Simulation summary

* Bi2FeO6 in P42/mnm, (103) surface: r²SCAN surface energy 0.65 J/m2
* triclinic Sr2La2MgTi3O12 in P1, (100)-oriented surface: r²SCAN surface energy 1.26 J/m2
* Nd3MgIn2 in P-3m1, (01-13) surface: r²SCAN surface energy 1.01 J/m2
* lithiowodginite (LiTa3O8), (22-1)-oriented surface: r²SCAN surface energy 1.02 J/m2
* ThPdSi in P63mc, (10-12) surface: GGA-PBEsol surface energy 1.43 J/m2
* anti-ThCr2Si2-type Ce2BiO2 in I4/mmm, (102) surface: r2SCAN+rVV10 surface energy 0.93 J/m2
* trigonal Sr2MgH6 in P-3m1, (01-12)-oriented surface: r²SCAN surface energy 0.56 J/m2
* cubic CoPt3Si8 in Pm-3m, (111)-oriented surface, nonmagnetic calculation: LDA surface energy 1.11 J/m2
* tetragonal ScIn in P4/mmm, (211)-oriented surface: r2SCAN+rVV10 surface energy 1.37 J/m2
* orthorhombic Hf3SnC in Cmcm, (010)-oriented surface: r²SCAN surface energy 1.79 J/m2
* Cu16HgZn7Ge8S32 in P-42m, (212) surface: r²SCAN (remark: may be polar) surface energy 0.59 J/m2
* tetragonal Zn3Ga2Ge3N8 in P-4, (110)-oriented surface: r²SCAN surface energy 1.95 J/m2
* hexagonal CeRu3B2 in P6/mmm, (30-31)-oriented surface: r²SCAN surface energy 2.27 J/m2
* MAX-phase Mn2GaC, (10-12)-oriented surface: r2SCAN+rVV10 surface energy 1.92 J/m2
* triclinic Ca4Ti4O11 in P1, (1-10)-oriented surface: r²SCAN surface energy 1.16 J/m2
* β-Ta2N, (10-11)-oriented surface: r2SCAN+rVV10 surface energy 3.30 J/m2